NaFe2Br6 in C2, monoclinic was studied in r2SCAN+U+rVV10, where its electrons per atom (filled shells, Fe 3d) equals 6.1, its band centre from the valence band top (filled shells, Fe 3d) equals -4.76 eV, its electrons per atom (filled shells, Br 4p) equals 5.5 and its band centre from the valence band top (filled shells, Br 4p) equals -2.02 eV.